First-principles data

Task: estimate the HSE06 on r2SCAN geometries result for scandium on the indium site at the (10-10) inversion domain boundary (IDB*) in indium nitride InN in P63mc, no. 186 (charge state 0) (remark: not checked against measurements).
Answer: segregation energy at the site closest to the fault plane (negative = bound) -0.052 eV and ΔE_seg (most favorable site near the fault, negative = segregation favored) -0.055 eV

Q: What does r2SCAN give for a freestanding 3.11-nm-thick (110)-oriented thin film of intermetallic CuAl2 in I4/mcm, no. 140 (ordered nitrogen adsorption at 4.9 atoms/nm² on the upper face of a slab of 29 atomic planes, each side ending in Al initially 1.35 Å from the Al plane beneath) (remark: not checked against measurements)?
A: The adsorption energy per N atom relative to ½ N2 (negative = bound, no ZPE) is -0.91 eV.

Q: What does rev-vdW-DF2 give for cyclo-CH(O)CHCH2CH2CHCH_ads at the Rh(100) surface?
A: The net QTAIM charge on the adsorbate is -0.56 e, the work function shift on adsorption at 1 adsorbate per 1.16 nm² is -0.77 eV and the highest harmonic vibrational frequency of the adsorbate is 3027 cm-1.

Q: What does HSE06-D3(BJ)//r2SCAN+rVV10 give for the reaction Sc* + 3 F* + 2 PMe3(g) → Sc vacancy + ScF3(PMe3)2(g) at a top Sc atom (originally bonded to 6 F) on six-coordinated surface site of ScF3(100) (in-plane supercell area: 1.62 nm2) (remark: not checked against measurements; includes a rearrangement of the surface; the vacancy's form may be peculiar to r2SCAN+rVV10)?
A: The overall reaction energy per removed atom is 2.84 eV.

Task: estimate the optB88-vdW on rev-vdW-DF2 geometries result for an ordered monolayer of the sulfonic acid C6H6O3S (R-SO3H → RSO3* + H*, R = phenyl, H* on a surface anion) on adsorbate-free rutile-type TiO2(110) (5.23 × 10¹⁴ molecules/cm², 2 per cell) (remark: this kind of calculation missed its lab check; sensitive to the slab's thickness; such changes were mostly too negative; not every molecule is bonded to the surface; protons moved, so the layer isn't quite the equation's product).
Answer: ΔWF upon coating (vacuum-level offset, band bending not included) -0.47 eV

Task: estimate the rev-vdW-DF2 result for an ordered monolayer of the phosphonic acid C6H7O3P (R-PO(OH)2 → RPO3H* + ½ H2, R = phenyl) on adsorbate-free Ir(111) surface (3.93 × 10¹⁴ molecules/cm², 2 per cell) (remark: this kind of calculation missed its lab check; such changes were mostly too negative).
Answer: work function shift ΔΦ on coating -2.17 eV

Task: estimate the r2SCAN result for N on Si's site with added H near the interface of pseudomorphic Si0.75Ge0.25 on Si(001) (7.2 Å into the Si from interface 1) (remark: one site in one model; not checked against measurements).
Answer: energy change upon passivation, with atoms supplied by or released as H2 molecules and the Fermi energy at the center of the Si0.75Ge0.25 bandgap (negative when exothermic) -0.58 eV

Task: estimate the r2SCAN result for HfO2:Mg (Pca2₁, 3.12% cation-site substitution, 1.56% of O sites vacant for charge balance) ((001) film, +2% biaxial strain, Hf31MgO63 SQS cell, homogeneous polarization switching via Pbcm with O crossing the cation planes) (remark: the same calculation in r2SCAN+rVV10 missed its lab check; real films switch at far lower fields).
Answer: ideal coercive field from the steepest point of the switching energy profile, forward 17.9 MV/cm and intrinsic coercive field for backward switching, from the steepest slope of the energy path 17.9 MV/cm

Q: What does r2SCAN+rVV10 give for a Ga adatom on Pt(100)?
A: The nearest-neighbour distance to Pt at the preferred adsorption site is 2.45 Å, the height above the topmost atom of the clean surface at the most stable adsorption site is 1.41 Å, the Bader charge in the ground-state adsorption site is 0.72 e and the unsigned Hirshfeld spin moment of the adatom in its ground-state adsorption site is 0.00 Bohr magnetons.

Task: estimate the PBEsol on rescaled r2SCAN geometries result for a freestanding 1.19-nm-thick (101)-oriented thin film of molybdenum silicide MoSi2 in I4/mmm, no. 139 (12-atomic-layer slab, both surfaces Si-terminated, unrelaxed spacing of 0.99 Å to the subsurface Mo layer, ordered O adlayer (7.4 atoms/nm²) on the top surface, T = 300 K, transport along [010]) (remark: not checked against measurements).
Answer: ballistic conductance per unit width 7.08 G₀/nm, ballistic Landauer conductance per cross-sectional area G/A 0.464 ×10¹⁵ S/m², ratio of ballistic conductance per cross-sectional area to that of the bulk 3.94, electrical conductivity normalized to the bulk value for the same constant relaxation time 2.17 and ballistic conductance relative to the clean film along the same crystal direction 0.934

Q: What does r2SCAN give for heavily zinc-doped BAs (F-43m, 1.1×10²¹ dopant atoms/cm³ on 3.12% of the boron sites) (periodic arrangement of neutral dopant atoms, cell size and shape as in the undoped r2SCAN bulk) (remark: not checked against measurements)?
A: The mean linear strain ε_lin if the fixed-cell constraint were released is 0.540 %, the linear lattice strain per unit dopant concentration is 4.73 Å3 and the calculated lattice-strain component of ΔEg upon doping is 0.017 eV.

Task: estimate the r2SCAN result for a Ga atom (bonded to 6 O; to 5 O without the defect; 2.47 Å from the defect) at interstitial H (charge -1; as a hydroxyl; nearest metals Ga at 2.4 Å, Ga at 2.5 Å, Ga at 2.8 Å, Ga at 3.0 Å and Ga at 3.2 Å) in amorphous Ga-Zn-O with Ga:Zn = 5:1 (remark: such values missed their lab check; a learned potential made the glass; metals trap two of the electrons; includes a lasting rearrangement of the glass; the sign means little, as η is near 1).
Answer: ⁷¹Ga quadrupole coupling C_Q (eQV_zz/h) -10.9 MHz and EFG asymmetry parameter η 0.91

Q: What does HSE06+D3(BJ) give for interstitial H near the interface of amorphous HfO2 on monolayer WSe2 (0.4 Å into the monolayer WSe2 from interface 2, bonded to 1 O at charge +1, bonded to 1 Hf at charge -1) (remark: one site in one model; one charge is only metastable; its depth differs with its charge; this method missed its lab check; includes rebonding)?
A: The configuration-coordinate difference ΔQ between the +1 and -1 charge states is 7.4 amu^½ Å.

Q: What does LAK on r2SCAN geometries give for a Zn atom (bonded to 4 O; 2.37 Å from the defect) at an O vacancy (charge 0; the missing O was bonded to 1 Ga and 3 Zn; nearest metals Ga at 1.4 Å, Zn at 2.0 Å, Zn at 2.4 Å, Zn at 2.5 Å and Ga at 3.4 Å) in amorphous Ga-Zn-O with Ga:Zn = 1:2 (remark: such values missed their lab check; a learned potential made the glass; includes a lasting rearrangement of the glass)?
A: The nuclear quadrupole coupling constant C_Q of ⁶⁷Zn is 24.3 MHz.

Q: What does PBE0-D3(BJ)/SMD//B3LYP-D4 give for the aqueous-phase reaction between H2O and Hf(OH)3(OHfF3) forming HfF3(OH) and Hf(OH)4 (solutes in molecular (undissociated) form, 1 M in pure water, implicit solvation only) (remark: checked against only a few measurements)?
A: The free energy of reaction ΔGr (T = 25 °C) is 11.7 kJ mol⁻¹.

Q: What does transition-state theory on r2SCAN+rVV10 give for the reaction Si-O + HF → Si-F + H-O of one molecule with one Si-O bond in a-Y2Si2O7 (at one 1.57 Å bond chosen for a low-energy saddle point, where the Si under attack has 4 O neighbours and the leaving O has 1 Si and 2 Y, its other bonds lying at 125° and 140° to this one) (remark: not checked against measurements; a learned potential made the glass; other bonds change too; the highest of 2 saddles; includes the molecule's move from another atom, where it may react more easily; the attacked bond doesn't fully break; no tunnelling or back reaction)?
A: The common logarithm of the preexponential factor A in s⁻¹ (T = 25 °C, zero-point contribution included) is 13.1, the common logarithm of the preexponential factor A in s⁻¹ (T = 400 °C, zero-point contribution included) is 13.0 and the common logarithm of the preexponential factor A in s⁻¹ (T = 900 °C, zero-point contribution included) is 13.0.

Task: estimate the r2SCAN+rVV10//rev-vdW-DF2 result for SiH3 on CoSi(100) with mixed Co/Si termination and a Me-amd precoverage of 3.2 per nm² (1.56 nm² cell, Me-amd: N,N'-dimethylacetamidinate) (remark: the same calculation in rev-vdW-DF2 missed its lab check on clean surfaces; the layer has a lower arrangement that the search missed; the slab's lower magnetic state isn't used).
Answer: formation energy w.r.t. SiH4(g) + H2(g) -0.94 eV

Q: What does LAK ΔSCF on r2SCAN geometries give for a Zr atom (bonded to 6 O at 2.07 to 2.33 Å and 1 N at 2.35 Å; bonded to the added N; 3.0 Å into the monoclinic ZrO2(010) from the electrode's outer plane) at N on O's site (0.7 Å outside the electrode's outer plane) in a stack of monoclinic ZrO2(010) slab contacted on both sides by TiN(001), with a surplus of 5.5 O atoms nm⁻² (remark: atoms' shifts narrowly missed their lab check; one small model of the interface; includes a wider rearrangement of the stack; atoms move off their sites; a final state screened by an electron from the metal, up to 1 eV under the poorly screened one; the oxide's binding energies are probably too high)?
A: The Zr 3d XPS binding energy difference (solid vs. Fermi level minus gas-phase ZrF4 vs. vacuum level) is -9.09 eV.

Q: What does r2SCAN on HSE06 geometries give for the gallium–chlorine complex (Ga_Al–Cl_O) in alpha-Al2O3 (charge +2, spin 1/2, about C1 symmetry, nucleus: Al with 6 O at 1.81 to 2.02 Å, 1.86 Å from the atom with the most spin)?
A: The site spin magnetisation (Voronoi-cell integration) is -0.008 electrons.

Task: estimate the optB88-vdW//rev-vdW-DF2 result for H2 adsorbed on Cl-precovered (7.8 nm⁻²) Si-terminated NiSi2(111) (periodic surface cell of 1.15 square nanometres) (remark: the same calculation in rev-vdW-DF2 missed its lab check on clean surfaces).
Answer: Ead (negative = bound) -0.06 eV and change in adsorption energy relative to the clean surface (positive = weaker binding) 0.00 eV

Q: What does HSE06 give for the hydrogen–aluminum complex (H_i–Al_Zr) in monoclinic ZrO2 in P21/c, no. 14 (charge -1, spin 1/2, about C1 symmetry, nucleus: O with 4 Zr at 2.16 to 2.28 Å, 2.18 Å from the atom with the most spin) (remark: this charge is never the stable one)?
A: The ¹⁷O A-tensor eigenvalue of smallest magnitude is 5.93 MHz, the intermediate-magnitude principal value of the ¹⁷O hyperfine tensor is 8.09 MHz, the largest-magnitude principal value of the ¹⁷O hyperfine tensor is -11.5 MHz and the core correction A1c to the ¹⁷O Fermi-contact hyperfine coupling is 3.02 MHz.

Task: estimate the r2SCAN ΔSCF on HSE06+D3(BJ) geometries result for an O atom (bonded to 3 Hf at 1.99 to 2.12 Å; 3.9 Å from the defect's centre; 3.3 Å into the amorphous HfO2 from the interface) at an O vacancy (charge +2; 2.1 Å into the amorphous HfO2 from the interface) in a stack of a-HfO2 on monolayer WS2 (remark: atoms' shifts narrowly missed their lab check; one small model of the interface; includes a wider rearrangement of the stack).
Answer: O 1s XPS peak shift toward higher binding energy from the average position inside the amorphous HfO2 before the defect is introduced 0.83 eV

Task: estimate the r2SCAN result for N on Se's site next to a vacancy of Se in zinc-blende ZnSe in F-43m (charge -1, Cs symmetry, local vibrational mode: the highest of 4, mainly a stretch of Zn-N) (remark: the structure may be metastable in r2SCAN).
Answer: mode kinetic energy fraction on the defect N 0.91, fraction of the mode's kinetic energy on a Zn atom 1.92 Å from the defect's N atom 0.07 and angle between ⟨100⟩ and the displacement of the defect N atom 24 degrees

Task: estimate the optB86b-vdW result for an 8-layer stack of MoS2 in AbA BcB CaC AbA BcB CaC AbA BcB stacking (sites lettered from the bottom, anions in capitals) (remark: not checked against measurements; this method probably binds layers somewhat too strongly).
Answer: binding energy per pair of adjacent layers 25.25 meV/Å²